First-principles data

We ran DFT (PBE) on RuCuAl4 [P21/m] (+3% uniaxial strain along [001], other dimensions held) and found that its density of electronic states g(E) within roughly 0.4 eV on either side of the Fermi level is 0.415 states/eV per atom.
We ran DFT (PBE) on ZrMn$_2$ [P6$_3$/mmc, hexagonal] (same cell size and shape as TiMn$_2$) and found that its density of electronic states g(E) within roughly 0.4 eV on either side of the Fermi level is 1.230 states/eV per atom.
When antiperovskite Fe$_3$GaC (spin-unpolarized) is calculated with AM05, the density of electronic states g(E) within roughly 0.4 eV on either side of the Fermi level is 1.339 states/eV per atom.
When EuBi$_3$ [P4/mmm, tetragonal] (ε$_{biax}$ = +1.5% in the (001) plane, all other strains zero) is calculated with r2SCAN meta-GGA, the density of electronic states g(E) within roughly 0.4 eV on either side of the Fermi level is 0.886 states/eV per atom and the largest single-site spin moment (m$_{max}$) is 6.901 μB.
We ran DFT-LDA on Y$_2$CuGa$_8$ [P4/mmm, tetragonal] and found that its density of electronic states g(E) within roughly 0.4 eV on either side of the Fermi level is 0.371 states/eV per atom.
We ran DFT (PBE) on Hf$_3$WO$_8$ [Cmmm, orthorhombic] (ε$_{biax}$ = -1.5% in the (001) plane, all other strains zero) (remark: doubtful) and found that its density of electronic states g(E) within roughly 0.4 eV on either side of the Fermi level is 0.519 states/eV per atom and its E(ε) − E(0) is 9.048 meV atom⁻¹.
We ran r2SCAN meta-GGA on ZrTi$_6$PtSi$_8$ [Pm, monoclinic] (+2.25% [001] uniaxial strain) and found that its density of electronic states g(E) within roughly 0.4 eV on either side of the Fermi level is 0.476 states/eV per atom, its E(ε) − E(0) is 1.653 meV atom⁻¹ and its axial stress under uniaxial loading (tensile positive) is 1.669 GPa.
When KCo$_2$Mg$_9$ [P6/mmm, hexagonal] is calculated with optB88-vdW, the density of electronic states g(E) within roughly 0.4 eV on either side of the Fermi level is 0.704 states/eV per atom and the largest single-site spin moment (m$_{max}$) is 0.000 μB.
When Li$_4$Fe$_3$NiO$_8$ [R$\bar{3}$m, rhombohedral] (-3.6% (0001) biaxial strain) is calculated with DFT (PBEsol), the density of electronic states g(E) within roughly 0.4 eV on either side of the Fermi level is 0.593 states/eV per atom, the spin polarisation near the Fermi level is -58.50 % and the average in-plane stress (σ$_{xx}$ + σ$_{yy}$)/2 (tensile > 0) is -13.70 GPa.
We ran r2SCAN+D3(BJ) on NbWMo$_2$S$_8$ [Imm2, orthorhombic] (ε$_{biax}$ = +1% in the (010) plane, all other strains zero) and found that its density of electronic states g(E) within roughly 0.4 eV on either side of the Fermi level is 0.208 states/eV per atom, its E(ε) − E(0) is 3.206 meV atom⁻¹ and its average in-plane stress (σ$_{xx}$ + σ$_{yy}$)/2 (tensile > 0) is 2.754 GPa.
When MgCuAl$_4$O$_8$ [F$\bar{4}$3m, cubic] (-1% [001] uniaxial strain) is calculated with DFT (PBEsol) (remark: doubtful), the density of electronic states g(E) within roughly 0.4 eV on either side of the Fermi level is 0.238 states/eV per atom and the spin polarisation near the Fermi level is -76.95 %.
When Zr$_3$Ti$_4$N$_7$ [C2/m, monoclinic] (-0.8% [001] uniaxial strain) is calculated with DFT (PBEsol), the density of electronic states g(E) within roughly 0.4 eV on either side of the Fermi level is 0.397 states/eV per atom, the E(ε) − E(0) is 1.031 meV atom⁻¹ and the axial stress under uniaxial loading (tensile positive) is -3.885 GPa.
We ran r2SCAN meta-GGA on CoNi$_4$Si$_{10}$ [I4/m, tetragonal] and found that its density of electronic states g(E) within roughly 0.4 eV on either side of the Fermi level is 0.195 states/eV per atom.
When Co3NiSi8 [R-3m] (-3% biaxial strain in the (0001) plane, other dimensions held) is calculated with DFT (PBEsol), the density of electronic states g(E) within roughly 0.4 eV on either side of the Fermi level is 0.244 states/eV per atom, the E(ε) − E(0) is 34.46 meV atom⁻¹ and the average in-plane stress (σ$_{xx}$ + σ$_{yy}$)/2 (tensile > 0) is -15.59 GPa.
We ran optB88-vdW on Pb$_{11}$Bi [Pmm2, orthorhombic] (+1.6% axial strain along [001] at fixed cross-section) (remark: doubtful) and found that its density of electronic states g(E) within roughly 0.4 eV on either side of the Fermi level is 0.531 states/eV per atom.
When TaSnPt$_2$Se$_8$ [P2/m, monoclinic] is calculated with r2SCAN+rVV10, the density of electronic states g(E) within roughly 0.4 eV on either side of the Fermi level is 0.436 states/eV per atom.